Tricarbonyl(trimethylenemethane)ruthenium adsorbed on a full inhibitor layer of trimethoxy(phenyl)silane (bound by SiPh(OMe)3 + H* → SiC8H11O2* + CH4O; 2.1 per nm²), less one molecule per cell, on amorphous SiO2 with 4.1 OH per nm² (1.45 nm² cell, gas at 10 Pa) was studied in transition-state theory on HSE06-D3(BJ)//r2SCAN+rVV10 (remark: not checked against measurements; one patch of a glass that a learned potential made; the reference layer relaxed to a lower form; the slab has a lower form; with estimated vibrations), where its log10(equilibrium coverage) of the molecularly adsorbed species at 250 °C, as a fraction of sites and with reactions neglected equals -6.4. an isolated neutral Rb–Ba atom pair (lowest electronic state found, the interaction energy over the bare nuclei's repulsion) was studied in scalar-relativistic r2SCAN (remark: not checked against measurements), where its screening function χ at an internuclear separation of 2.4 Å equals 0.000267, its screening function χ at an internuclear separation of 2.6 Å equals 0.000166, its screening function χ at an internuclear separation of 2.8 Å equals 0.000106, its screening function χ at an internuclear separation of 3 Å equals 6.63e-05, its screening function χ at an internuclear separation of 3.25 Å equals 3.26e-05 and its screening function χ at an internuclear separation of 3.5 Å equals 1.02e-05. Within ωB97X-D3(BJ), gaseous ZrMeF⁻ (doublet, anion of: fluoro(methyl)zirconium) is found to have a distance between Zr and C of 2.250 Å, a distance between Zr and F of 1.960 Å and a θ(C–Zr–F) of 132 degrees. Within rev-vdW-DF2, Al(N(CH3)2)(acac) adsorbed on Al/Rh-terminated RhAl(110) (acac: acetylacetonate) is found to have a nearest surface Rh distance from adsorbate Al of 2.39 Å, a shortest adsorbate-surface Al-Al bond length of 2.85 Å, a nearest surface Al distance from adsorbate N of 2.08 Å, a maximum C–C bond distance in the adsorbate of 1.49 Å, a r(Al–O) within the adsorbate of 1.84 Å and a r(C–O) within the adsorbate of 1.30 Å. Within ωB97M-V//ωB97X-D3(BJ), the reaction SiH2Br(g) + e⁻ → SiHBr(g) + H⁻(g) (remark: not checked against measurements) is found to have a thermochemical threshold at 0 K of 1.61 eV. Within HSE06, Zr on B's site in h-BN (P63/mmc) (with the pure elements as reservoirs) (remark: a hybrid suits this metal reservoir poorly; not checked against measurements) is found to have a defect formation energy E^f for a mid-gap Fermi level of 3.77 eV, a favoured charge state with the Fermi energy at the middle of the band gap of 1 e, a defect formation energy ΔHD,q (q = +1, EF = EV) of 1.01 eV, a defect formation energy ΔHD,q (q = 0, EF = EV) of 4.70 eV and a defect formation energy ΔHD,q (q = -1, EF = EV) of 9.26 eV. Zr incorporated on the Hf sublattice in monoclinic HfO2 (P2_1/c, no. 14) (net spin 0 μB at charge 0 and 1 μB at charge -1) was studied in HISS (remark: such barriers missed their lab check, and real ones can be far lower), where its classical electron capture barrier at charge 0 from the configuration coordinate diagram equals 0.10 eV. Cleavage along a (111) plane doped with Mn at Cu sites in Cu (Fm-3m, no. 225) (4.52 Mn per nm² or 1 per 4 primitive cells of the plane, neutral cell, cut between atomic planes 2.06 Å apart) was studied in r2SCAN, where its traction at a rigid opening displacement of 2.2 Å equals 3.98 GPa.